First-principles data

Calculations on thermal ALD of TiSi₂ with TiBr₄ precursor followed by SiH₃Cl co-reactant on TiSi₂(021) (C49 phase, Si termination, a < c < b) (doses: 10 Pa for 2 s then 100 Pa for 10 s, with 5 s purges) with a mean-field microkinetic model on optB88-vdW//rev-vdW-DF2 (worse than guessing on published processes) (remark: this model missed its lab check; some by-products' volatility is assumed; saturation is unsure, as dense layers rebuild the surface) yield a minimum ALD-window substrate temperature (50–400 °C scanned) of 250 °C and a highest temperature of the ALD window, scanned from 50 to 400 °C of 400 °C.

With DFT (r2SCAN), we obtain for the bcc molybdenum (001) junction containing 6.7 chlorine atoms per square nanometre at the interface (bottom-to-top order, close-packed directions parallel) (remark: this method missed its lab check; an idealized interface; the parted faces rebuild; a lower electronic state may exist; it has moments that may be an artifact) a separation energy per unit area at the weakest plane of 1.85 J m⁻².

With DFT (r2SCAN), we obtain for a substitutional Mn impurity at the Al site in w-AlN (charge state 0, 4 unpaired spins) a smallest eigenvalue of the on-site force-constant matrix of Mn of 14.8 eV/Å², an intermediate principal value of the onsite force-constant tensor Φ_ii of the manganese atom of 14.8 eV/Å² and an on-site force constant of Mn along the stiffest direction of 19.6 eV/Å².

With r2SCAN+rVV10, we obtain for PH3 adsorbed on unpassivated, adsorbate-free p(2x2) Si(100) with asymmetric surface dimers (simulation cell cross-section 1.18 nm²) a Δμ per cell on adsorption (positive for positive end outward) of 0.50 e Å, a ZPE correction to E_ads of 0.09 eV and a harmonic adsorption entropy at 250 °C and 1 bar of -139 J/(mol K).

Calculations on B_i in a stack of amorphous SiO₂ between Mo(110) electrodes at 1.8 excess O per square nanometre (at interface 1, 1.7 Å away from the last atomic plane of the electrode, 8.9×10¹³ cm⁻²) with DFT (PBEsol) (remark: one site in one model; includes a wider rearrangement of the stack; not checked against measurements) yield a formation energy at the electrode's Fermi level (against α-rhombohedral B) of -0.45 eV.

With r2SCAN ΔSCF, we obtain for a metal with a share of the trapped electrons at an O vacancy holding one H (charge -1; with two electrons trapped on metals) in amorphous InGaZnO4 of low density (5.24 g/cm³) (remark: not checked against measurements; a learned potential made the glass; some sites may ionize in a larger cell; most sites are probably less stable than at charge +1) a Ga 2p binding energy shift scatter (1σ, 7 sites where the selected atom is Ga) of 0.27 eV and a Zn 2p binding energy shift scatter (1σ, 8 sites where the selected atom is Zn) of 0.33 eV.

Calculations on the neutral complex [Hf(HO₂)₂(OH)₂(H₂O)₂] in water (pentagonal bipyramidal, singlet, ligand bound by 2 O and 1 OH, protonated at O and coordinated O; ligand, in any protonation state: peroxide) with B3LYP-D4/C-PCM with 12 explicit outer waters yield an average Hf–O(ligand) bond length of 2.090 Å, a mean bond length from Hf to the ligand's OH of 2.296 Å, a mean Hf–OH bond distance of 2.066 Å, an average Hf–O_w bond distance of 2.296 Å, a no. of H-bonds donated to outer H₂O of 7 and a number of hydrogen bonds accepted from outer-sphere water molecules of 5.

With ωB97M-V//ωB97X-D3(BJ), we obtain for the Cl⁻ + HfCl₂(NH₂)⁺ ion-pair channel of gas-phase HfCl₃(NH₂) under electron impact (remark: not checked against measurements) a thermochemical threshold E_th(0 K) of 8.79 eV.

With HSE06 on r2SCAN+rVV10 geometries, we obtain for In-substituted wurtzite GaN (50% cation-site substitution) (0 GPa, one Ga₂₄In₂₄N₄₈ quasirandom supercell, spatially uniform +P to −P switching through P6_3/mmc) a calculated band-gap energy (at the transition state) of 1.62 eV.

Calculations on an O atom (bonded to 3 In and 1 Zn; 3.38 Å from the defect) at interstitial H (charge -1; as H on metal; nearest metals Zn at 1.7 Å, In at 1.8 Å, Zn at 3.0 Å, In at 3.2 Å and In at 3.3 Å) in indium zinc oxide (amorphous, 2 In per 1 Zn) with DFT (r2SCAN) (remark: such values missed their lab check; a learned potential made the glass; usually not the lowest form at this charge) yield a ¹⁷O quadrupolar coupling constant C_Q of 3.16 MHz and a quadrupolar asymmetry parameter η_Q of 0.33.

With HSE06 on r2SCAN geometries, we obtain for an excess Li atom in non-crystalline Zn₂SiO₄ (in charge state +1, E_F = (E_VBM + E_CBM)/2, averaged over the most favourable site per cell) (remark: not checked against measurements; a learned potential made the glass) an incorporation energy relative to an isolated Li atom of -4.58 eV.

With ωB97X-D3(BJ), we obtain for gaseous GaCl(NH3) (name: amminechlorogallium) a Hirshfeld charge of the gallium atom of 0.19 e, a Hirshfeld charge of the chlorine atom of -0.36 e and a Hirshfeld charge on the NH3 ligand of 0.17 e.

Calculations on the reaction Al(CH3CH(CH3)O)I* → Al(CH3CH(CH3)O)* + I* on Al-terminated Al3Ti(110) with rev-vdW-DF2 (remark: this method missed its lab check; the top lies below the separated reactants or products) yield a reaction barrier measured from the adsorbed reactant of 0.69 eV.

With hybrid DFT (HSE06), we obtain for an O vacancy near the interface of Al2O3 on GaN(0001) (1.1 Å into the amorphous Al2O3 from interface 2, the N face, (000-1), of GaN against Al2O3, at a site bonded to 3 Al) (remark: one site in one model; one charge is only metastable; the glass itself may hold the carrier; the defect moves or rebonds away from this site; this method missed its lab check) a defect transition level above the valence band of GaN for charge -1 → 0, without lattice relaxation after the transition of 3.10 eV, an energy gained by relaxing the defect in charge state 0 from the geometry of charge state -1 of 0.67 eV and a ΔQ (0/-1) of 2.6 amu^½ Å.

With DFT (PBEsol), we obtain for the band of the bend of NH bonded to two Si (the higher in wavenumber of 2 such; one mode per cell) at the reacting site before the step N-H* + Hf(NMe2)4 → N-Hf(NMe2)3* + HNMe2 on β-Si₃N₄(0001) covered with NH₂ (6.0 nm⁻²) and NH (6.0 nm⁻²) (supercell cross-section 1.5 nm²) (remark: not checked against measurements; rough, from few k-points) an in-plane IR intensity per cell (x + y) of 240 km/mol.

Calculations on a substitutional Ir impurity at the Si site in α-quartz SiO₂ (charge 0, spin 3/2, about C1 symmetry, nucleus: Si with 4 O at 1.61 to 1.62 Å, 3.18 Å from the atom with the most spin) with r2SCAN on HSE06 geometries yield a site spin magnetisation (Voronoi-cell integration) of 0.009 electrons.